DFT results

Within HSE, Y6Ga2SeS11 [Cm] is found to have a mean distance from S to its nearest neighbour of 2.426 Å and a mean distance from Se to its nearest neighbour of 2.371 Å.